Computed values

compound & space group & theory & remark & energy of mixing ΔE$_{mix}$ (reference states: LiCl and LiI, both in space group Fm$\bar{3}$m) [meV per atom] \\
\hline
cubic Li$_4$I$_3$Cl & Pm$\bar{3}$m, cubic & rSCAN & doubtful: it includes the strain energy of another functional's geometry & 55.58 \\